We ran band alignment in G0W0 (on r²SCAN's bands) on a (100) slab of diamond-cubic germanium [#227] and found that its electron affinity χ of the lowest-energy surface from G_0W_0 is 4.29 eV. Experiment gives Ge (cubic, Fd-3m) an electron affinity of 4 eV.

We ran band alignment in G0W0 (on r²SCAN's bands) on a (0001) slab of beta-zirconium nitride chloride and found that its electron affinity χ of the lowest-energy surface from G_0W_0 is 4.58 eV.